With r2SCAN, we obtain for AgV₂O₆ in P1̄ (T/K = 600) a lattice thermal conductivity along the a axis of 3.9 W m-1 K-1, a b-axis lattice thermal conductivity of 3.0 W m-1 K-1 and a lattice thermal conductivity along the c axis of 2.7 W m-1 K-1. With r²SCAN+U, we obtain for Ni₂FeRhO₆ in R3 (T/K = 300) a lattice thermal conductivity (kL) of 13 W m-1 K-1, a lattice thermal conductivity without isotope scattering of 13 W m-1 K-1, a phonon thermal conductivity for a grain size of 100 nm of 7.9 W m-1 K-1, a lattice thermal diffusivity αL of 4.2 mm²/s, an isochoric heat capacity per unit volume of 3.21 MJ/(m³ K) and a heat-capacity-weighted anharmonic linewidth (% of frequency) of 1.4. Calculations on PtIn₆Ge₂O₉ in Fm3̄m (T/K = 300) with r2SCAN yield a lattice thermal conductivity (kL) of 2.0 W m-1 K-1, a lattice thermal conductivity without isotope scattering of 2.0 W m-1 K-1, a phonon thermal conductivity for a grain size of 100 nm of 1.6 W m-1 K-1, a lattice thermal diffusivity αL of 0.83 mm²/s, an isochoric heat capacity per unit volume of 2.37 MJ/(m³ K) and a heat-capacity-weighted anharmonic linewidth (% of frequency) of 5.2. Calculations on LaYbS₃ in Pnma (T/K = 300) with r2SCAN yield a lattice thermal conductivity (kL) of 1.5 W m-1 K-1, a lattice thermal conductivity without isotope scattering of 1.5 W m-1 K-1, a phonon thermal conductivity for a grain size of 100 nm of 1.2 W m-1 K-1, a lattice thermal diffusivity αL of 0.94 mm²/s, an isochoric heat capacity per unit volume of 1.58 MJ/(m³ K) and a heat-capacity-weighted anharmonic linewidth (% of frequency) of 2.5.